DFT results

Formula, Symmetry, Functional, Electron effective mass [m0]
LiNpCl₅, C2/c, r2SCAN+rVV10, 7.00